a vacuum-separated Hf0.5Zr0.5O2 (111) slab containing 10 cation planes and constructed from the non-centrosymmetric orthorhombic structure (space group Pca2_1) (polarization along c, alternating Hf and Zr planes, 1 F⁻ adsorbed on the positive surface and as many O replaced by F on the negative surface per 45 Å² cell) was studied in r2SCAN+rVV10 (remark: not checked against measurements; the k-mesh can miss a band edge), where its electron affinity from the bulk CBM at the positive polar surface equals 3.27 eV and its χ (bulk CBM, P⁻ surface) equals 2.43 eV.